| formula | symmetry | method | ΔHf [eV per atom] |
|---|---|---|---|
| orthorhombic VNb₂Si₆ | No. 21 | r²SCAN | -0.49 |
| monoclinic WTa₂S₆ | No. 12 | r2SCAN+rVV10 | -1.03 |
| orthorhombic BiPdBaSb | No. 63 | r2SCAN+rVV10 | -0.83 |
| Nb2Co2In | P4/mbm | r²SCAN | -0.10 |
| monoclinic CrW₂V₂ | No. 12 | r²SCAN | 0.00 |
| orthorhombic Ir₄FeY₂B₄ | No. 69 | r²SCAN | -0.71 |
| Cs2CeGe3O9 | P63/m | r²SCAN | -2.29 |
| tetragonal SnLaSb₂ | No. 123 | r2SCAN+rVV10 | -0.68 |
| tetragonal GaHg₂AgTe₄ | No. 121 | r2SCAN+rVV10 | -0.23 |
| orthorhombic Al₃FeY | No. 62 | r²SCAN | -0.38 |
| tetragonal Ga₄Zn₃RhLa₂ | No. 115 | r²SCAN | -0.61 |
| tetragonal Al₆CrHf | No. 123 | r²SCAN | -0.28 |